Simulation summary

compound & case & method & remark & initial-state Sn 3d binding-energy shift from the perfect crystal (one atom 2.0 Å from the defect's centre) [eV] & initial-state Sn 3d binding-energy shift from the perfect crystal (one atom 2.5 Å from the defect's centre) [eV] & initial-state Sn 3d binding-energy shift from the perfect crystal (one atom 2.8 Å from the defect's centre) [eV] & initial-state Sn 3d binding-energy shift from the perfect crystal (one atom 3.1 Å from the defect's centre) [eV] & initial-state Sn 3d binding-energy shift from the perfect crystal (one atom 3.6 Å from the defect's centre) [eV] \\
\hline
rutile stannic oxide & C dopant on an O site ($\mathrm{C_{O}}$), charge state +4 & r²SCAN & such values missed their lab check, which had only other elements; metastable, as the same atoms form a lower defect; a lower, rearranged state exists & 1.73 & 1.95 & 1.75 & 1.85 & 1.61 \\